DFT results

With DFT-PBEsol, we obtain for ZnCd3S3Se (space group Cm) a ρ_calc of 4.970 g/cm3, a mean nearest-neighbor separation of 2.443 angstrom, a lattice constant a of 15.13 angstrom, a lattice parameter b of 4.066 angstrom, a unit-cell edge length c of 7.098 angstrom and a β angle of the conventional unit cell of 117.9 degrees.
With DFT-PBE, we obtain for ZrSnSi2O8 (space group Cm, #8) a ρ_calc of 2.382 g/cm3, a mean nearest-neighbor separation of 1.708 angstrom, a lattice constant a of 13.53 angstrom, a lattice parameter b of 5.824 angstrom, a unit-cell edge length c of 9.465 angstrom and a β angle of the conventional unit cell of 132.5 degrees.
With DFT-PBE, we obtain for Nb3O8 (space group Cmmm) a ρ_calc of 4.951 g/cm3, a mean nearest-neighbor separation of 1.961 angstrom, a lattice constant a of 6.645 angstrom, a lattice parameter b of 10.55 angstrom, a unit-cell edge length c of 3.892 angstrom and an avg. distance from Nb to its 6 NNs of 2.018 angstrom.
Calculations on intermetallic Ti3Al8 (space group C2/m, #12) with DFT-PBE yield a ρ_calc of 3.375 g/cm3, a mean nearest-neighbor separation of 2.732 angstrom, a lattice constant a of 9.494 angstrom, a lattice parameter b of 3.842 angstrom, a unit-cell edge length c of 10.00 angstrom and a β angle of the conventional unit cell of 104.2 degrees.
Calculations on Li2H4O2BrCl (space group P21/m, #11) with DFT-PBEsol yield a ρ_calc of 2.387 g/cm3, a mean nearest-neighbor separation of 1.442 angstrom, a lattice constant a of 5.455 angstrom, a lattice parameter b of 7.622 angstrom, a unit-cell edge length c of 5.530 angstrom and a β angle of the conventional unit cell of 90.75 degrees.
Calculations on Pb4Sn2Sb2O13 (space group Imm2, #44) with DFT-PBEsol yield a ρ_calc of 8.438 g/cm3, a mean nearest-neighbor separation of 2.080 angstrom, a lattice constant a of 7.472 angstrom, a lattice parameter b of 7.532 angstrom, a unit-cell edge length c of 10.61 angstrom and an avg. distance from Sn to its 6 NNs of 2.072 angstrom.
With DFT-r2SCAN, we obtain for LiAgBi2O6 (lithium silver bismuth oxide) (space group R3, #146) a ρ_calc of 7.628 g/cm3, a mean nearest-neighbor separation of 2.129 angstrom, a lattice constant a of 5.594 angstrom, a unit-cell edge length c of 15.15 angstrom, an avg. distance from Ag to its 6 NNs of 2.459 angstrom and an avg. distance from Li to its 6 NNs of 2.331 angstrom.
Calculations on WMo3Te3S2Se3 (space group Pm) with r2SCAN+rVV10 yield a ρ_calc of 7.286 g/cm3, a mean nearest-neighbor separation of 2.536 angstrom, a lattice constant a of 5.786 angstrom, a lattice parameter b of 3.359 angstrom, a unit-cell edge length c of 13.55 angstrom and a β angle of the conventional unit cell of 90.89 degrees.
Calculations on ordered Hf0.5Zr1.5Ga (space group Fmm2, #42) with DFT-r2SCAN yield a ρ_calc of 8.137 g/cm3, a mean nearest-neighbor separation of 2.810 angstrom, a lattice constant a of 5.395 angstrom, a lattice parameter b of 9.402 angstrom, a unit-cell edge length c of 9.521 angstrom and an avg. distance from Zr to its 5 NNs of 2.880 angstrom.
With DFT-PBE, we obtain for BeCdSn2P4 (space group I-4) a ρ_calc of 4.362 g/cm3, a mean nearest-neighbor separation of 2.343 angstrom, a lattice constant a of 5.670 angstrom, a unit-cell edge length c of 11.43 angstrom, an avg. distance from Cd to its 4 NNs of 2.556 angstrom and an avg. distance from Be to its 4 NNs of 2.216 angstrom.
With DFT-PBE, we obtain for MnCoBiSb3 (space group Pm) a ρ_calc of 8.598 g/cm3, a mean nearest-neighbor separation of 2.584 angstrom, a lattice constant a of 5.800 angstrom, a lattice parameter b of 3.465 angstrom, a unit-cell edge length c of 6.613 angstrom and a β angle of the conventional unit cell of 90.91 degrees.
With DFT-PBEsol, we obtain for ordered HfTa0.75Nb0.25Re (space group P2/m, #10) a ρ_calc of 16.05 g/cm3, a mean nearest-neighbor separation of 2.800 angstrom, a lattice constant a of 5.466 angstrom, a lattice parameter b of 5.285 angstrom, a unit-cell edge length c of 7.501 angstrom and a β angle of the conventional unit cell of 90.07 degrees.
With DFT-PBE, we obtain for ordered Sc0.5Al0.25Ga0.25N (space group Cm, #8) a ρ_calc of 4.830 g/cm3, a mean nearest-neighbor separation of 2.123 angstrom, a lattice constant a of 10.22 angstrom, a lattice parameter b of 3.084 angstrom, a unit-cell edge length c of 5.360 angstrom and a β angle of the conventional unit cell of 99.18 degrees.
As measured, ZrC (B1 (NaCl), Fm-3m) has a density of 6.59 g/cm³. Calculations on ZrC (zirconium carbide) (space group P63/mmc, #194) with DFT-PBE yield a ρ_calc of 5.561 g/cm3, a mean nearest-neighbor separation of 2.245 angstrom and an avg. distance from Zr to its 4 NNs of 2.272 angstrom.
Calculations on SnSiGe (space group Cm, #8) with DFT-PBE yield a ρ_calc of 4.616 g/cm3, a mean nearest-neighbor separation of 2.497 angstrom, a lattice constant a of 13.88 angstrom, a lattice parameter b of 4.204 angstrom, a unit-cell edge length c of 5.975 angstrom and a β angle of the conventional unit cell of 115.1 degrees.
With DFT-PBE, we obtain for intermetallic Pd5PtGa2 (space group I4/mmm, #139) a ρ_calc of 11.89 g/cm3, a mean nearest-neighbor separation of 2.771 angstrom, a lattice constant a of 5.542 angstrom, a unit-cell edge length c of 7.878 angstrom, an avg. distance from Pt to its 12 NNs of 2.776 angstrom and an avg. distance from Pd to its 12 NNs of 2.776 angstrom.